Simulation summary

## ordered W0.6Mo0.4Cl3 (No. 12)
r2SCAN+U+rVV10 results
E_f: -1.17 eV/atom